DFT results

With DFT-r2SCAN, we obtain for CsAlGe3O8 (space group P-1) a volume of 13.8 Å³ per atom.
With DFT-r2SCAN, we obtain for CsRu(PO4)2 (space group P-3c1) a formation energy of -2.00 eV per atom.
With DFT-r2SCAN, we obtain for Ca2LaRu (space group Pnma) a density of 4.25 g/cm³ and a cohesive energy of 3.75 eV/atom.
Calculations on NaLiTa2S4 (space group P-3m1) with DFT-r2SCAN yield a density of 6.48 g/cm³, an energy above competing phases of 1 meV/atom and a cohesive energy of 5.21 eV/atom.